Computed values

r2SCAN predicts that Zn at the Σ19 (331)[1-10] symmetric tilt grain boundary in fcc Cu (one solute atom per 1.11 nm²) (remark: this method missed its lab check) has a segregation energy at the preferred site with respect to the substitutional position in bulk Cu (negative = exothermic) of -0.08 eV.